Computed values

RbAgAu2Se2 (space group No. 12) by r²SCAN => mean Rb-site bond distance (CN = 18) 3.997 Å